First-principles data

Calculations on the gas-phase protolysis Ni(dmap)2 + N2H4 → Ni(NH2NH)(dmap) + Hdmap (Hdmap: 1-dimethylamino-2-propanol, dmap: 1-dimethylamino-2-propoxide) with ωB97X-D3(BJ) yield a newly formed H–O bond distance in product 2 of 0.97 Å and a MBO of the newly formed H–O bond in product 2 of 0.96.
Calculations on the reactant complex of the gas-phase reaction Mo((CH3)3CN)2(N(CH3)2)2 + SiH3OH → Mo((CH3)3CNH)((CH3)3CN)(N(CH3)2)2(OSiH3) (singlet; second reactant: a molecular model of a lone silanol, in its smallest model; surface modeled: silica) with ωB97X-D3(BJ) yield a H-O bond length (bond that breaks during the reaction) of 0.99 Å, a Mayer bond order of the H–O bond broken in the reaction of 0.83, a molybdenum–oxygen distance for the bond that the reaction forms of 3.72 Å, a Mo–O Mayer BO (bond made in the reaction) of 0.05, a hydrogen–nitrogen distance for the bond that the reaction forms of 3.03 Å and a H–N Mayer BO (bond made in the reaction) of 0.00.
With ωB97X-D3(BJ), we obtain for the product complex of the gas-phase protolysis Sc(acac)3 + HCl → Sc(acac)2Cl + Hacac (singlet; Hacac: acetylacetone (enol), acac: acetylacetonate) a hydrogen–oxygen distance for the bond that the reaction forms of 0.99 Å and a H–O Mayer BO (bond made in the reaction) of 0.89.
With ωB97X-D3(BJ), we obtain for the TS of the protolysis Si(OCH3)4(g) + HCOOH(g) → Si(OCH3)3(OCHO)(g) + CH3OH(g) (S = 0 pathway) a H-O distance (forming bond) of 1.03 Å and a MBO of the forming H–O bond of 0.76.
With ωB97X-D3(BJ), we obtain for the transition state of the gas-phase silylation Rh(acac)(cod) + SiHCl3 → Rh(SiCl3)(cod) + Hacac (singlet path, step 2 of 2; Hacac: acetylacetone (enol), acac: acetylacetonate, cod: 1,5-cyclooctadiene) a hydrogen–oxygen distance for the bond that the reaction forms of 1.83 Å and a H–O Mayer BO (bond made in the reaction) of 0.05.
Calculations on the reactant complex of the gas-phase protolysis Rh(hfac)(CO)2 + N2H4 → Rh(NH2NH)(CO)2 + Hhfac (singlet; Hhfac: hexafluoroacetylacetone (enol), hfac: hexafluoroacetylacetonate) with ωB97X-D3(BJ) yield a hydrogen–oxygen distance for the bond that the reaction forms of 2.14 Å and a H–O Mayer BO (bond made in the reaction) of 0.00.
Calculations on the reactant complex of the gas-phase protolysis Rh(acac)(cod) + H2O2 → Rh(OOH)(cod) + Hacac (singlet; Hacac: acetylacetone (enol), acac: acetylacetonate, cod: 1,5-cyclooctadiene) with ωB97X-D3(BJ) yield a hydrogen–oxygen distance for the bond that the reaction forms of 1.77 Å and a H–O Mayer BO (bond made in the reaction) of 0.05.
Calculations on the transition state of the gas-phase silylation Pt(acac)2 + SiHCl3 → Pt(SiCl3)(acac) + Hacac (singlet path, step 1 of 2; Hacac: acetylacetone (enol), acac: acetylacetonate) with ωB97X-D3(BJ) yield a hydrogen–oxygen distance for the bond that the reaction forms of 2.43 Å and a H–O Mayer BO (bond made in the reaction) of 0.00.
With ωB97X-D3(BJ), we obtain for the product complex of the gas-phase protolysis Rh(acac)(cod) + (CH3)3CNH2 → Rh((CH3)3CNH)(cod) + Hacac (singlet; Hacac: acetylacetone (enol), acac: acetylacetonate, cod: 1,5-cyclooctadiene) a hydrogen–oxygen distance for the bond that the reaction forms of 1.00 Å and a H–O Mayer BO (bond made in the reaction) of 0.89.